Computed values

At the PBEsol level, Cr2Pt6B in Fm-3m shows a bulk modulus K of 239 GPa.
At the GFN1-xTB (tight binding) level, MoSi7C8 in P3m1 shows a bulk modulus K of 184 GPa.
At the PET-MAD-S 1.6+D3(BJ) (machine-learned potential) level, Hf5SSe9 in Cm, no. 8 shows a bulk modulus K of 36 GPa.
According to MACE-MPA-0 (machine-learned potential), Ti3Ir2CoInGaAl in Pm, no. 6 has a bulk modulus K of 148 GPa.